| Formula | System | Functional | Remark | Energy relative to the polar orthorhombic Pca2_1 film [meV per formula unit] |
|---|---|---|---|---|
| monoclinic HfO2 (P21/c) with uncompensated O vacancies on 1.56% of O sites | pseudomorphic to the polar phase's (111) plane biaxially strained by +2%, adopting its own minimum-energy orientation, Hf32O63 cell | r2SCAN meta-GGA | not checked against measurements | -14.9 |
| antipolar orthorhombic (Pbca) Hf0.5Zr0.5O2 with Ga on 6.25% of the cation sites and compensating vacancies on 1.56% of the O sites | clamped to the polar phase's (001) plane at 0% biaxial strain, in its own lowest orientation, one quasi-random Hf15Zr15Ga2O63 cell | GGA-PBEsol | not checked against measurements | -1.0 |